Computed values

* amorphous SiO2 with 4.1 OH per nm², reaction O-H* + MoCl5 → O-MoCl4* + HCl at a full inhibitor layer of butyl(dimethylamino)dimethylsilane (bound by SiMe2(nBu)(NMe2) + H* → SiC6H15* + C2H7N; 2.1 per nm²), less one molecule per cell,, 1.45 nm² cell, gas at 10 Pa: transition-state theory on r2SCAN+rVV10 (remark: not checked against measurements; one patch of a glass that a learned potential made; the slab has a lower form; with estimated vibrations) common logarithm of the net per-site reaction rate in s⁻¹ at 250 °C, competition from other reactions ignored -0.8, common logarithm of the net per-site reaction rate in s⁻¹ at 400 °C, competition from other reactions ignored -0.9, common logarithm of the net per-site reaction rate in s⁻¹ at 550 °C, competition from other reactions ignored -0.9
* non-crystalline Si3N4 with 4.3 surface NH2 and 4.3 surface NH per square nanometer, reaction [C2H3O2]* + Ru(EtCp)(NC4H4) → EtCp* + [C2H3O2]Ru(NC4H4) (Ru(EtCp)(NC4H4) = (ethylcyclopentadienyl)(pyrrolyl)ruthenium) at a full inhibitor layer of acetic acid (bound by AcOH + NH2* → C2H3O2* + NH3; 4.3 per nm²), 1.16 nm² cell, gas at 10 Pa: transition-state theory on HSE06-D3(BJ)//r2SCAN+rVV10 (remark: not checked against measurements; from a constrained structure, not a true saddle; its edge-sharing tetrahedra may be unusually reactive; one patch of a glass that a learned potential made; the final products' energy is unknown; the slab has a lower form; with estimated vibrations) common logarithm of the net per-site reaction rate in s⁻¹ at 150 °C, competition from other reactions ignored -60.6, common logarithm of the net per-site reaction rate in s⁻¹ at 250 °C, competition from other reactions ignored -49.3, common logarithm of the net per-site reaction rate in s⁻¹ at 350 °C, competition from other reactions ignored -41.7
* pristine Ru(0001), reaction HfCp(OMe)3 → C8H13HfO3* + H* (by C-H scission; HfCp(OMe)3 = (cyclopentadienyl)trimethoxohafnium) at a full inhibitor layer of acetic acid (bound by AcOH → C2H3O2* + ½ H2; 7.6 per nm²), less one molecule per cell,, 1.57 nm² cell, gas at 10 Pa: transition-state theory on optB88-vdW//r2SCAN+rVV10 (remark: not checked against measurements; assumes that the H is carried off; with estimated vibrations) common logarithm of the net per-site reaction rate in s⁻¹ at 150 °C, competition from other reactions ignored -14.4, common logarithm of the net per-site reaction rate in s⁻¹ at 250 °C, competition from other reactions ignored -12.9, common logarithm of the net per-site reaction rate in s⁻¹ at 350 °C, competition from other reactions ignored -11.8
* amorphous Al2O3 with 7.2 OH per nm², reaction [C8H17S]* + MoO2Cl2 → Cl* + [C8H17S]MoO2Cl at a full inhibitor layer of 1-octanethiol (bound by OctSH + OH* → C8H17S* + H2O; 4.5 per nm²), 1.11 nm² cell, gas at 10 Pa: transition-state theory on rev-vdW-DF2//r2SCAN+rVV10 (remark: not checked against measurements; from a constrained structure, not a true saddle; one patch of a glass that a learned potential made; the slab has a lower form; the top may be a constrained point on the way into the layer; with estimated vibrations) common logarithm of the net per-site reaction rate in s⁻¹ at 250 °C, competition from other reactions ignored -2.0, common logarithm of the net per-site reaction rate in s⁻¹ at 400 °C, competition from other reactions ignored -1.7, common logarithm of the net per-site reaction rate in s⁻¹ at 550 °C, competition from other reactions ignored -1.4